Task: estimate the r2SCAN+rVV10 result for a surface Al atom (bonded to 6 Ru and 2 Al, and to O of the adsorbate; level with the adsorbate-free surface's top heavy atom; one of 2 alike) beside reacted RuO4 (split into O2Ru (on Al and Ru) and 2 × O (on Al and Ru)) on bare RuAl(110) (coverage 1.00 per nm²) (remark: other products may be lower).
Answer: d$_{min}$(Al–Ru) 2.45 Å, largest bonded Al–Ru distance 2.80 Å, smallest bond length d(Al–Al) 2.91 Å, longest Al-Al bond distance 2.93 Å and Al(surface)-O(adsorbate) bond distance 1.78 Å

Q: What does LDA give for polar orthorhombic (Pca21) Hf0.5Zr0.5O2 with S on 3.12% of the anion sites (mechanically free, single SQS configuration Hf$_{16}$Zr$_{16}$O$_{62}$S$_2$, uniform polarization flip, spacer layers turn polar and polar layers turn into spacers) (remark: not checked against measurements)?
A: The polarization switching barrier is 97.6 meV per formula unit, the total energy change on polarization reversal with the dopant configuration frozen is 42.2 meV per formula unit and the P$_s$ = ΔP/2 along the c axis is 58.3 μC/cm2.

Task: estimate the LAK on r2SCAN geometries result for an O atom (bonded to 1 In, 2 Ga and 1 Zn at 1.89 to 2.34 Å) in a-InGaZnO$_4$ (low density, 4.75 g/cc) (defect-free, melt-quenched sample 8) (remark: such values missed their lab check; a learned potential made the glass).
Answer: ¹⁷O QCC (C_Q) 3.76 MHz

Q: What does optB88-vdW//rev-vdW-DF2 give for cyclo[CCHCHCHCHCH]* → cyclo[CCCHCHCHCH]* + H* on Ir(111) (remark: the same calculation in rev-vdW-DF2 missed its lab check)?
A: The activation barrier relative to the adsorbed reactant is 0.84 eV.

Task: estimate the r²SCAN result for vacancy-compensated La-doped Pca2₁ HfO$_2$, La on 6.25% of cation sites and vacancies on 1.56% of O sites ((001) film, biaxial strain ε = +2%, one quasi-random cation arrangement in a Hf$_{30}$La$_2$O$_{63}$ cell) (remark: not checked against measurements).
Answer: orientationally averaged static dielectric constant, clamped cell 26.0, static dielectric constant normal to the film at fixed strain 27.0, tr(ε$_∞$)/3 4.65, long-axis (a) static dielectric constant, strain-clamped 21.7, constant-strain static dielectric constant, b-axis component 29.1 and static dielectric constant parallel to the polarization axis c at constant strain 27.0

Q: What does HSE06 give for silver on the indium site in bixbyite In$_2$O$_3$ (Ia$\bar{3}$) (24d Wyckoff site with 6 oxygen neighbors, average site–O distance 2.19 Å)?
A: The lower limit of the stable charge states is -1 e.

Q: What does ωB97M-V//ωB97X-D3(BJ) give for gaseous Te(tBu) (name: (tert-butyl)tellurium) (remark: not checked against measurements)?
A: The ionisation energy (vertical) is 8.03 eV, the IE_ad is 7.98 eV, the VEA is 1.71 eV, the adiabatic electron affinity E$_{ea}$ is 1.77 eV and the anion vertical detachment energy is 1.78 eV.

Task: estimate the RPBE//rev-vdW-DF2 result for N-covered CoSi$_2$(111) surface with Si termination (atomic N adlayer) (periodic surface cell of 1.12 square nanometres) (remark: not checked against measurements; the surface itself rearranges; at best metastable in rev-vdW-DF2; lies above a mixture of thinner and denser layers in rev-vdW-DF2).
Answer: average formation energy per adsorbate at a coverage of 5.4 nm⁻², relative to gas-phase N$_2$ 0.43 eV

Task: estimate the HSE06 ΔSCF on r2SCAN+rVV10 geometries result for a surface O atom (bonded to H, and to Ge of the adsorbate; accepting an H bond from O, donating an H bond to O; 0.6 Å above the adsorbate-free surface's top heavy atom) beside reacted GeH2 (turned into GeH3O (with OH from the slab, on Si)) on OH-terminated α-cristobalite SiO$_2$(101) bearing 4.9 single Si–OH groups per square nanometer (at a coverage of 0.61/nm²) (remark: its lab check passed, but had no case like this; other products may be lower).
Answer: binding energy E$_b$ of the oxygen 1s level with respect to the vacuum level of the surface without adsorbates (calibrated to one measured line) 537.56 eV and O 1s core-level shift with respect to the substrate line -0.39 eV

Q: What does r2SCAN-D4/SMD//B3LYP-D4 give for aqueous-phase Si-O bond scission by HF in the SiGe oxide model cluster Si(OH)$_3$-OGe(OH)$_3$ (3 additional explicit H₂O, etchant at 1 mol L⁻¹, associative reaction path) (remark: this method missed its lab check)?
A: The product-complex free energy at 25 °C, referenced to the free reactants is -8.7 kJ/mol.

Task: estimate the LAK on r2SCAN geometries result for an O atom (bonded to 2 Ga and 1 Zn; 2.74 Å from the defect) at an O vacancy (charge 0; the missing O was bonded to 2 Ga and 2 Zn; nearest metals Zn at 1.7 Å, Ga at 1.8 Å, Ga at 1.8 Å, Zn at 2.6 Å and Zn at 3.1 Å) in non-crystalline Ga-Zn oxide of metal composition Ga:Zn = 1:1 (remark: such values missed their lab check; a learned potential made the glass; the sign means little, as η is near 1).
Answer: ¹⁷O QCC (C_Q) -4.00 MHz

Task: estimate the non-spin-polarized r2SCAN+rVV10//rev-vdW-DF2 result for the reaction Rh(EtCp)* → Rh* + (EtCp)* on Rh(211) (remark: the same calculation in rev-vdW-DF2 missed its lab check; these minima needn't be the lowest).
Answer: forward barrier height from the neighboring reactant-side minimum to the saddle point 0.057 eV and reverse activation barrier from the local minimum immediately after the transition state 0.317 eV

Task: estimate the GGA-PBEsol result for ferroelectric HfO$_2$ (space group Pca2_1) with aluminum on 12.5% of the cation sites filling contiguous a-normal cation layers in succession and compensated by vacancies on 3.12% of the oxygen sites (Hf$_{28}$Al$_4$O$_{62}$ cell relaxed to zero stress, P reversal in 32 f.u., lowest-energy path obtained with no constraints imposed) (remark: not checked against measurements).
Answer: polarization switching barrier 21.3 meV per formula unit

Task: estimate the r2SCAN+rVV10 result for the etch step HBr(g) → Br (on 3 Y) + H (on 1 O) (HBr splitting its H-Br bond, starting over Y and O) on surface-fluorinated bixbyite-type Y$_2$O$_3$(111) with 3.1 F atoms/nm² in bridging positions (lateral cell size: 1.94 nm²).
Answer: highest occupied level of the slab relative to the vacuum level before reaction -6.08 eV, pre-reaction lowest unoccupied energy level of the slab with respect to vacuum -1.84 eV and change Δp in the outward component of the cell's electric dipole moment from the starting surface to the final state with products adsorbed -0.26 e Å

Task: estimate the LAK + Boltzmann transport with a constant mean free path result for Ga$_2$LiRu (Fm$\bar{3}$m) (r²SCAN geometry) (remark: the same calculation in r2SCAN missed its lab check; the mean Hall coefficient's sign depends on the scattering that is assumed).
Answer: 295 K ordinary Hall coeff. (low field, − for electrons, + for holes) -0.441 ×10⁻¹⁰ m³/C

Q: What does HSE06 give for C on Si's site with added H near the interface of HfO2/SiO2 on Si0.75Ge0.25(001) strained to Si (3.1 Å into the Si0.75Ge0.25 from interface 1, the upper (001) face of Si0.75Ge0.25 against SiO2) (remark: one site in one model; this method missed its lab check)?
A: The ε(0/-1) − E$_{VBM}$, Si$_{0.75}$Ge$_{0.25}$ is 0.69 eV.

Task: estimate the r2SCAN on r2SCAN+rVV10 geometries result for one Ar atom in ZrO$_2$ with an amorphous structure (min.-energy site, 1 cell, d(center–nearest atom) = 2.11 Å in pristine glass, min. contact d(Ar···O) = 2.64 Å) (remark: not checked against measurements; a learned potential made the glass; bonds of the glass change).
Answer: solution energy (relative to the free gas, negative if bound) 1.46 eV

Task: estimate the scalar-relativistic CCSD(T) result for a neutral Ne atom interacting with a neutral Nb atom in vacuum (lowest-energy state found, zero impact parameter, as a function of c.m. collision energy) (remark: not checked against measurements).
Answer: internuclear separation at closest approach for E = 1000 eV 0.4707 Å and internuclear separation at closest approach for E = 3000 eV 0.3072 Å

Task: estimate the HSE06 on r2SCAN+rVV10 geometries result for wurtzite Al$_{0.75}$Sc$_{0.25}$N with 8.33% Ga on the cation sublattice (fully relaxed, one Al$_{32}$Sc$_{12}$Ga$_4$N$_{48}$ SQS, uniform switching through the layered hexagonal (P6_3/mmc) structure).
Answer: calculated bandgap energy (at the transition state) 3.17 eV

Q: What does rev-vdW-DF2//r2SCAN+rVV10 give for methoxo(methyl)bis(methylcyclopentadienyl)hafnium adsorbed on AlN(0001) with 75% of the surface Al atoms bearing NH$_2$ and 25% bearing NH$_3$ (1.00 nm² periodic slab model) (remark: not checked against measurements; the polar slab has an unscreened field)?
A: The molecular E$_{ads}$, negative for exothermic adsorption is -0.72 eV.

Task: estimate the HSE06 on r2SCAN geometries result for an O atom (bonded to 2 In, 1 Ga and 1 Zn; 2.70 Å from the defect) at an O vacancy holding two H (charge +2; as one H on metal and a hydroxyl; the missing O was bonded to 2 In and 1 Zn; nearest metals In at 1.9 Å, Zn at 2.3 Å, In at 2.6 Å, Ga at 2.9 Å and Ga at 3.3 Å) in non-crystalline In–Ga–Zn oxide with [In]:[Ga]:[Zn] = 3:2:1 (remark: such values missed their lab check; a learned potential made the glass).
Answer: ¹⁷O QCC (C_Q) -3.78 MHz

Task: estimate the LDA on r2SCAN+rVV10 geometries result for a vacuum-separated HfO$_2$ (101) slab containing 6 cation planes and constructed from the non-centrosymmetric orthorhombic structure (space group Pca2_1) (bulk P ∥ c, clean slab) (remark: not checked against measurements; it may have no barrier to the lower form; only metastable).
Answer: E$_{vac}$(P+ face) − E$_{vac}$(P− face) -1.90 eV

Task: estimate the HSE06-D3(BJ)//r2SCAN+rVV10 with a ωB97M-V cluster correction result for the etch step (*Si)2(*SiH)SiF + HF(g) + H2O(g) → (*Si)(*SiH)SiF2 + *SiH + H2O(g) (HF breaking the Si-Si back bond, with H2O as the proton's relay; biaxially strained by +2%) on Si(100)-2×1 with the dangling bond of every dimer atom saturated by one H (lateral cell size: 1.23 nm²) (remark: r2SCAN+rVV10 missed its lab check on barriers; a higher saddle may lie on the way; the saddle covers only part of the step).
Answer: barrier height ΔE‡ above the adsorbed pre-reaction complex 1.32 eV, transition-state energy minus the sum of the isolated reactant energies 0.47 eV and activation energy of the reverse reaction starting from the adsorbed products 1.79 eV

Q: What does HSE06 (relaxed in HSE06) give for chlorine interstitial (Cl_i) in amorphous Ga-Zn oxide with Ga:Zn = 1:2 (three-coordinate chloride site when q = -1, r(Zn–Cl) = 2.41, 2.42 and 2.47 Å, E$_C$ − E$_F$ = 0, ½Cl$_2$ reference state) (remark: a learned potential made the glass; not checked against measurements; one site in one model)?
A: The formation energy at charge -1 is -1.78 eV.